Simulation summary

At the DFT (PBEsol) level, orthorhombic B1 Co1 Ni3 Y1 (C222) shows an energy relative to the composition-weighted average of YNi₄B and YCo₄B in their P6/mmm forms of 1.089 meV per atom.